Calculated properties

compound, symmetry, system, functional, remark, formation enthalpy [eV]
Hf2CN, "R-3m, rhombohedral", "neutral antisite C on the N sublattice, 28-atom host supercell, chemical potentials taken from the elemental phases", PBEsol, -, 1.93
Al4As3P, "P-43m, cubic", "neutral missing P atom, 32-atom host supercell, chemical potentials taken from the elemental phases", PBEsol, doubtful, 4.33
Al2AsSb, "P-4m2, tetragonal", "neutral interstitial H atom, 32-atom host supercell, chemical potentials taken from the elemental phases", PBE+D3(BJ), doubtful: it includes the strain energy of another functional's geometry, 1.69
B20 osmium monosilicide, -, "neutral missing Si atom, 32-atom host supercell, Os-rich regime", PBE, -, 1.86
La2CCl, "R-3m, rhombohedral", "neutral missing Cl atom, 28-atom host supercell, chemical potentials taken from the elemental phases", PBEsol, -, 4.33
In2Ga2Se3Te, P3m1, "neutral Te interstitial, 32-atom cell, from the pure elements", PBE+D3(BJ), -, 2.16
MoN, P63/mmc, "neutral Mo vacancy (site 2 of 2), 32-atom cell, N-rich", PET-OMAD-S (machine-learned potential), -, -0.97
YMnCo, "Imma, orthorhombic", "neutral missing Y atom, 36-atom host supercell, chemical potentials taken from the elemental phases", MACE-MPA-0 (machine-learned potential), -, 1.18